Calculated properties

Calculations on trigonal EuCd$_2$Sb$_2$ (10$\bar{1}$1) (space group P$\bar{3}$m1, No. 164) (t$_{film}$ = 10.7 Å) with PBEsol+SOC yield a work function of 3.49 eV.
With GGA-PBEsol, we obtain for tetragonal Ti$_2$Pt$_2$InBi (1 1 0) (space group I$\bar{4}$2d, No. 122) (t$_{film}$ = 8.8 Å) a work function of 4.17 eV.